DFT results

We ran r2SCAN on the Zr3Ta2C5 (100) surface in C2/m (d_slab = 18.7 Å) and found that its surface energy γ is 4.2 J/m². When the (110) surface of Sc5Ru4Rh in P4/mmm (9.0 Å film) is calculated with PBEsol, the surface energy γ is 2.1 J/m². When the MgRuNiAl (110) surface in F-43m (d_slab = 16.8 Å) is calculated with optB86b-vdW (remark: doubtful: it includes the strain energy of another functional's geometry), the surface energy γ is 2.1 J/m². When the (110) surface of MgZrIrAl in F-43m (11.3 Å film) is calculated with PET-MAD-S 1.6 (machine-learned potential), the surface energy γ is 1.3 J/m². We ran PBEsol on the Cu2CdGeSSe3 (010) surface in Cm (d_slab = 16.0 Å) and found that its surface energy γ is 0.6 J/m². When the WAlO4 (010) surface in P2_1/c (d_slab = 9.0 Å) is calculated with HISS (remark: doubtful: it includes the strain energy of another functional's geometry), the surface energy γ is 1.0 J/m². We ran r2SCAN on the Ta2NbMo3 (110) surface in P4/mmm (d_slab = 9.0 Å) and found that its surface energy γ is 2.8 J/m². When the LaIr2Ga2 (100) surface in P4/nmm (d_slab = 8.5 Å) is calculated with PET-OMAD-S (machine-learned potential), the surface energy γ is 1.3 J/m². When the FeCo4Pt (10-10) surface in P6/mmm (d_slab = 13.8 Å) is calculated with EAM (force field), the surface energy γ is 2.3 J/m². We ran HSE06 on the Hf2Pd3In (10-10) surface in P-3m1 (d_slab = 4.0 Å) (remark: doubtful: it includes the strain energy of another functional's geometry) and found that its surface energy γ is 1.6 J/m². We ran MACE-MPA-0 (machine-learned potential) on the MgCd3S3Se (11-20) surface in P3m1 (d_slab = 10.4 Å) and found that its surface energy γ is 0.3 J/m². We ran PBEsol on the Cu4ZnAl (010) surface in C2/m (d_slab = 7.0 Å) and found that its surface energy γ is 1.8 J/m². When the Ga4AlP3As2 (11-20) surface in R3m (d_slab = 3.9 Å) is calculated with MACE-MPA-0 (machine-learned potential), the surface energy γ is 0.6 J/m². When the (110) surface of PdAu2Sn2Sb2 in C2/m (11.8 Å film) is calculated with HISS+SOC (remark: doubtful: it includes the strain energy of another functional's geometry), the surface energy γ is 0.7 J/m². When the (111) surface of Co in Fm-3m (6.0 Å film) is calculated with PET-OMat-S (machine-learned potential), the surface energy γ is 2.1 J/m². Experiment gives Co (Fm-3m) a mean surface energy of 2.282 J/m² (high temperature, near melting point). We ran HISS on the V4InC2Sb (11-20) surface in P-6m2 (d_slab = 4.6 Å) (remark: doubtful: it includes the strain energy of another functional's geometry) and found that its surface energy γ is 1.9 J/m². When the CaYRhGa (010) surface in Amm2 (d_slab = 8.1 Å) is calculated with PBEsol, the surface energy γ is 1.0 J/m². When the Co2Ni (001) surface in I4_1/amd (d_slab = 20.7 Å) is calculated with PET-OMat-S (machine-learned potential), the surface energy γ is 2.5 J/m². We ran PBEsol on the ScPd4Au3 (100) surface in I4/mmm (d_slab = 6.1 Å) and found that its surface energy γ is 1.6 J/m². We ran r2SCAN+SOC on the (311) surface of fcc Ir in Fm-3m (13.9 Å film) (remark: doubtful: it includes the strain energy of another functional's geometry) and found that its surface energy γ is 3.1 J/m². When the IrB3 (11-20) surface in P-6m2 (d_slab = 5.8 Å) is calculated with PBEsol, the surface energy γ is 2.2 J/m². When the (110) surface of MoCr in Pm-3m (10.5 Å film) is calculated with MS-PBEl (remark: doubtful: it includes the strain energy of another functional's geometry), the surface energy γ is 3.2 J/m². We ran HISS on the (100) surface of Mg2HfGa5 in I4/mmm (8.0 Å film) (remark: doubtful: it includes the strain energy of another functional's geometry) and found that its surface energy γ is 1.0 J/m². We ran PBEsol on the V4CuTe8 (001) surface in F-43m (d_slab = 5.4 Å) and found that its surface energy γ is 0.4 J/m². We ran PET-OMat-S (machine-learned potential) on the (010) surface of KCNS in Pbcm (16.4 Å film) and found that its surface energy γ is 0.1 J/m². We ran MACE-MPA-0 (machine-learned potential) on the Ta2Nb2CrN5 (110) surface in I4mm (d_slab = 8.6 Å) (remark: not the ground state) and found that its surface energy γ is 1.3 J/m². When the Pt3Ag2 (10-11) surface in R-3m (d_slab = 9.6 Å) is calculated with r2SCAN+SOC (remark: doubtful: it includes the strain energy of another functional's geometry), the surface energy γ is 1.7 J/m². We ran LDA on the Pb2SnSTe2 (11-20) surface in P3m1 (d_slab = 11.0 Å) (remark: doubtful: it includes the strain energy of another functional's geometry) and found that its surface energy γ is 0.4 J/m². We ran PET-OMat-S (machine-learned potential) on the (100) surface of Pb2SeTe in I41/amd (9.4 Å film) and found that its surface energy γ is 0.2 J/m². We ran r2SCAN+SOC on the Ta3Ru4Al (110) surface in P4/mmm (d_slab = 10.8 Å) (remark: doubtful: it includes the strain energy of another functional's geometry) and found that its surface energy γ is 2.4 J/m². We ran PBEsol on the Sr5Si4 (010) surface in C2/m (d_slab = 7.2 Å) and found that its surface energy γ is 0.9 J/m². When the (100) surface of AuAg4In in C2/m (8.7 Å film) is calculated with r2SCAN, the surface energy γ is 0.9 J/m².